CaSnO2S (space group P4/mmm) | DFT (r2SCAN) (remark: doubtful) | D(E) averaged from about 0.2 eV below to about 0.2 eV above EF: 0.028 states/eV per atom
Ni9Al3C (space group P4/mmm) | DFT (LDA) (remark: doubtful: it includes the strain energy of another functional's geometry) | ΔHf: -0.38 eV per atom
In2Au2SbAs2P (space group Pmm2) | PET-OMat-S (machine-learned potential) | lowest q = 0 optical phonon frequency ν_opt (minus sign if imaginary): 27.50 cm⁻¹
BaPI (space group Cc), +0.8% biaxial strain in the (010) plane | DFT-PBE | V/N: 37.0 Å3/atom